First-principles data

Within TM, the thortveitite-type scandium pyrogermanate(110) surface (film thickness 15.4 Å) is found to have an ionization potential (IP) of 7.28 eV.